First-principles data

* Ga2SiS (I-42d): derived from a search for surface states (r²SCAN+rVV10) (remark: may differ on a face or cut of like energy) semilocal E_g(surface)/E_g(bulk) 71 %
* Ag2GeTeS2 (Cc): hybrid DFT (HSE06) theoretical minimum direct band gap 1.56 eV, bandgap calculated with spin–orbit coupling (SOC) 1.37 eV